According to SCAN+rVV10, Ca2TaO4 [I4/mmm] has a density of states within about 0.2 eV of the Fermi energy of 0.340 states/eV per atom.
According to DFT-r2SCAN, Ag4SeO5 [I4/m] has a density of states within about 0.2 eV of the Fermi energy of 0.416 states/eV per atom.
According to PBEsol+SOC, Sr2RhZnN [P4/mmm] has a density of states within about 0.2 eV of the Fermi energy of 0.420 states/eV per atom.
At the r2SCAN+SOC level, TiCoNiZn [F-43m] shows a density of states within about 0.2 eV of the Fermi energy of 0.842 states/eV per atom.
At the revTPSS level, ordered Hf1.5Zr0.5C [Pm] (+2% axial strain in the [010] direction) shows a density of states within about 0.2 eV of the Fermi energy of 0.555 states/eV per atom.
According to DFT-HSE06, YGe3 [Cmcm] (P = 2 GPa) has a density of states within about 0.2 eV of the Fermi energy of 0.289 states/eV per atom, a Voigt–Reuss–Hill shear modulus of 63.08 GPa, an aggregate Young's modulus Y (VRH) of 153.1 GPa, a ν (Hill average) of 0.214, an isotropic aggregate V_P of 5.222 km/s and a transverse acoustic velocity v_T in polycrystalline form of 3.151 km/s.
According to DFT-HSE06, MnTaNb [P3m1] has a density of states within about 0.2 eV of the Fermi energy of 0.439 states/eV per atom and a Fermi-surface average of v_F of 6.606 10⁵ m/s.
According to SCAN, Mg7Sn [Fm-3m] has a density of states within about 0.2 eV of the Fermi energy of 0.367 states/eV per atom.
According to v2-sregTM, Sc2Pd6B [Fm-3m] (remark: doubtful: the average over energy may be far from the value at the Fermi level itself, and can even change the other way) has a density of states within about 0.2 eV of the Fermi energy of 0.706 states/eV per atom.
According to DFT (LDA), CrAu3 [Pm-3m] (biaxial ε_∥ = +1%, (001) plane) has a density of states within about 0.2 eV of the Fermi energy of 0.518 states/eV per atom, a Fermi-surface average of v_F of 4.547 10⁵ m/s, a spin polarization near E_F of 3.81 %, a largest single-site spin moment (m_max) of 3.737 Bohr magnetons, a m_L (most magnetic element) of -0.019 Bohr magnetons and an E_strained − E_unstrained of 1.024 meV per atom.
At the DFT-PBEsol level, SiC [P-4m2] (biaxial ε_∥ = -1%, (001) plane) shows a density of states within about 0.2 eV of the Fermi energy of 0.217 states/eV per atom.
According to DFT (LDA), MgHg2S3 [P-3m1] (remark: doubtful: the average over energy may be far from the value at the Fermi level itself, and can even change the other way) has a density of states within about 0.2 eV of the Fermi energy of 0.369 states/eV per atom.
At the DFT-PBEsol level, MnFe5CoNi [Immm] (biaxial ε_∥ = -3%, (001) plane) shows a density of states within about 0.2 eV of the Fermi energy of 1.235 states/eV per atom, a spin polarization near E_F of -3.93 %, a largest single-site spin moment (m_max) of 2.354 Bohr magnetons and an average in-plane normal stress (+ tensile, − compressive) of -5.310 GPa.
According to DFT-r2SCAN, MnGaGe [P4/nmm] (+2% biaxial strain in the (001) plane, other dimensions held) has a density of states within about 0.2 eV of the Fermi energy of 0.504 states/eV per atom, a spin polarization near E_F of -13.06 % and a largest single-site spin moment (m_max) of 2.996 Bohr magnetons. Experiment gives unstrained MnGaGe (Cu2Sb type, P4/nmm) an ordered moment of 1.66 μB (for Mn, M(I) site).
At the DFT-r2SCAN level, VNi5 [C2/m] (using the NbNi5 cell parameters) shows a density of states within about 0.2 eV of the Fermi energy of 1.084 states/eV per atom.
According to AM05, Ge3Si3C2 [Pm] (+1% biaxial strain in the (001) plane) has a density of states within about 0.2 eV of the Fermi energy of 0.163 states/eV per atom.
According to DFT-r2SCAN, Sr2Co3Sb4 [P-4m2] has a density of states within about 0.2 eV of the Fermi energy of 0.544 states/eV per atom, a spin polarization near E_F of -20.30 % and a largest single-site spin moment (m_max) of 1.057 Bohr magnetons.
At the DFT-r2SCAN level, Ti4CoGa3 [Pmm2] shows a density of states within about 0.2 eV of the Fermi energy of 0.706 states/eV per atom.
According to DFT (LDA), NiPtCuAl3 [Pmm2] has a density of states within about 0.2 eV of the Fermi energy of 0.431 states/eV per atom.
According to LDA (VWN), Hf3GeO [Cmcm] has a density of states within about 0.2 eV of the Fermi energy of 0.310 states/eV per atom.
According to PBEsol+SOC, Ru2NiCu5 [P3m1] has a density of states within about 0.2 eV of the Fermi energy of 0.842 states/eV per atom.
At the TPSS level, Mn2FeGaN [P4/mmm] shows a density of states within about 0.2 eV of the Fermi energy of 0.911 states/eV per atom, a spin polarization near E_F of -51.93 % and a largest single-site spin moment (m_max) of 2.954 Bohr magnetons.
At the DFT-PBEsol level, AlB2N2Sb [Imm2] shows a density of states within about 0.2 eV of the Fermi energy of 0.184 states/eV per atom.
According to WC, HfIr [P4/mmm] (using the NbIr cell parameters) has a density of states within about 0.2 eV of the Fermi energy of 0.794 states/eV per atom and a Fermi-surface average of v_F of 6.450 10⁵ m/s.